Simulation summary

B<sub>2</sub>As in C2/m
functional: r2SCAN+rVV10
bulk modulus B<sub>0</sub>: 66 GPa

Bi<sub>4</sub>IrO<sub>9</sub> in P1
functional: r²SCAN
bulk modulus B<sub>0</sub>: 77 GPa

Mg3TeO6 in R3
functional: r2SCAN+rVV10
bulk modulus B<sub>0</sub>: 155 GPa

CoIn<sub>2</sub>GaO<sub>6</sub> in Amm2
functional: r²SCAN
bulk modulus B<sub>0</sub>: 187 GPa

GdS<sub>2</sub> in P2<sub>1</sub>/c
functional: r²SCAN
bulk modulus B<sub>0</sub>: 83 GPa

Zr<sub>5</sub>Co<sub>2</sub>Pd<sub>13</sub> in P4/m
functional: r²SCAN
bulk modulus B<sub>0</sub>: 182 GPa

InAlTe<sub>3</sub> in Cc
functional: r²SCAN
bulk modulus B<sub>0</sub>: 23 GPa

AgHg<sub>2</sub>InTe<sub>4</sub> in Pmn2<sub>1</sub>
functional: r2SCAN+rVV10
bulk modulus B<sub>0</sub>: 43 GPa